DFT results

With PET-MAD-S 1.6 (machine-learned potential), we obtain for the (100) surface plane of Au4NI [I-4m2] (t_film = 3.6 Å) a surface energy of 0.49 J/m². Calculations on WTl2Cl6 [Fm-3m] with DFT-PBE yield a volume of 28.4 Å³ per atom. With DFT (r2SCAN), we obtain for a fluorine atom occupying an oxygen lattice site (site 4 of 4) in WHfO4 [Pc] (1/16 substitution) a density of states within about 0.4 eV of the Fermi level of 0.326 states/eV per atom. With optB88-vdW, we obtain for the (10-10) surface plane of PdTe2 [P-3m1] (t_film = 10.5 Å) (remark: doubtful: it includes the strain energy of another functional's geometry) a surface energy of 0.50 J/m². With HSE06@PBE, we obtain for the (010) surface plane of HfSiO4 [Cmmm] (t_film = 9.8 Å) an ionization potential of 8.11 eV. With DFT-PBE, we obtain for a neutral gold vacancy in AuAsO4 [C2/c] (supercell size: 36 atoms, reference: pure elements) a defect formation energy of 4.91 eV. Calculations on the (10-10) surface plane of HgS [P63mc] (t_film = 3.6 Å) with DFT-PBEsol yield a mean distance to the nearest neighbour of 2.360 Å, a distance between the film's outermost nuclei of 3.651 Å and a shortest distance between two atoms of 2.287 Å. Calculations on a bromine atom occupying a tellurium lattice site in SnPbSeTe [R3m] (1/7 substitution) with DFT-PBEsol (remark: doubtful: the cells may differ in a second way, such as a distortion that only some of them made, so their differences needn't come from the stated change) yield a substitution energy of -0.65 eV. Calculations on a neutral silicon antisite on the germanium site (site 3 of 3) in GeSi2 [Cm] (36-site supercell) with DFT-PBEsol yield a calculated widest gap near the Fermi level of 0.429 eV and a calculated gap between filled and empty levels of 0.429 eV. With HSE06@PBE, we obtain for SnHfO4 [C2/m] a calculated band gap of 4.21 eV. Calculations on a neutral O vacancy (3-fold site) in monoclinic HfO2 [P21/c] (24-atom cell) with DFT-PBE yield a mean outward shift of the defect site's first shell of neighbours of -0.017 Å and a largest shift of a host atom of 0.068 Å. Calculations on a sheet of WSeTe [P-3m1] (layer count 1) with r2SCAN+D3(BJ) (remark: doubtful) yield an electron affinity of 4.01 eV. With DFT (LDA), we obtain for a sheet of Re3Se4Cl [P-1] (thickness of 2 layers) an electron affinity of 5.32 eV. Calculations on the (100) surface plane of Pb6S3Se2Te [C2/m] (t_film = 12.8 Å) with DFT-PBE yield an ionization potential of 4.42 eV. Calculations on TiWO4 [Cm] with PW91 yield a density of states within about 0.4 eV of the Fermi level of 0.266 states/eV per atom. With WC, we obtain for a neutral Ta vacancy in Li2TaNbO6 [R3] (40-atom cell, from the pure elements) (remark: doubtful: it includes the strain energy of another functional's geometry) a defect formation energy of 17.73 eV. Calculations on the (010) surface plane of NbTiSi4 [P21/m] (t_film = 3.6 Å) with DFT-PBEsol yield a density of states within about 0.2 eV of the Fermi level of 0.627 states/eV per atom. Calculations on ordered NiGe0.25Si0.75 [R3] with DFT-PBEsol yield an energy of formation of -0.42 eV per atom. Calculations on the (11-20) surface plane of ordered In0.2Ga0.4Al0.4As [R3m] (t_film = 4.1 Å) with DFT-PBE yield an ionization potential of 5.33 eV. With DFT-PBEsol, we obtain for LiNa2N3O6 [Imm2] (remark: doubtful: it includes the strain energy of another functional's geometry) an energy of formation of -0.95 eV per atom. With DFT (LDA), we obtain for a neutral germanium vacancy in ordered Sn0.5Ge0.5O2 [Cmmm] (24-site supercell) a net spin moment of the cell of 3.967 μB and a largest spin moment on one atom of 0.461 μB. With DFT-PBE, we obtain for a bismuth atom occupying a selenium lattice site (site 1 of 5) in TeSe5 [P1] (1/25 substitution) a lattice constant a of 4.450 Å, a lattice constant b of 6.798 Å, a lattice constant c of 6.916 Å, a mean distance from the doped site to its 2 nearest neighbours of 2.756 Å and a change in volume per atom of -1.689 %. Calculations on the (11-20) surface plane of ordered Mg0.75Hg0.25S0.25Te0.75 [P3m1] (t_film = 8.9 Å) with DFT-PBEsol yield a surface energy of 0.25 J/m². With DFT-PBEsol, we obtain for a neutral oxygen vacancy (site 6 of 6) in ordered MgSi0.5Ge0.5O3 [Cm] (30-site supercell) a largest shift of a host atom of 0.166 Å. With r2SCAN+D4, we obtain for the (11-20) surface of Cd2PCl [R3m] (10.8 Å film) an ionization potential of 5.11 eV. With PET-MAD-S 1.6 (machine-learned potential), we obtain for the (010) surface plane of TaLuO4 [Pc] (t_film = 15.1 Å) a surface energy of 1.05 J/m². With DFT-PBEsol, we obtain for a neutral manganese vacancy in MnCrO4 [Cmmm] (supercell size: 24 atoms, reference: pure elements) a defect formation energy of 6.26 eV. Calculations on the (110) surface of PbSn4Se5 [I4/mmm] (12.0 Å film) with DFT (LDA) yield an electron affinity of 3.89 eV. With DFT (r2SCAN), we obtain for a scandium atom occupying an yttrium lattice site in elpasolite YNaRb2F6 (1/4 substitution) a substitution energy of 0.11 eV. With DFT-PBE, we obtain for the (100) surface of LuOs2Si2 [I4/mmm] (6.2 Å film) a work function of 4.38 eV. Calculations on a neutral aluminum antisite on the arsenic site (site 2 of 2) in ordered AlSb0.25As0.75 [P-42m] (64-atom simulation cell, +1.5% equibiaxial strain parallel to (001)) with hybrid DFT (HSE06) yield a largest spin moment on one atom of 0.155 μB. With r2SCAN+D3(BJ), we obtain for H5AsP2O10 [P-1] a density of 2.970 g/cm³, a mean distance to the nearest neighbour of 1.247 Å, a lattice constant a of 4.532 Å, a lattice constant b of 5.535 Å, a lattice constant c of 6.985 Å and a mean distance from As to its 4 nearest neighbours of 1.804 Å.